DFT results

At the PBEsol level, a (10-10) slab of Y3Zr3NiSb2 [No. 189] (spin-unpolarized) shows a workfunction of 3.2 eV.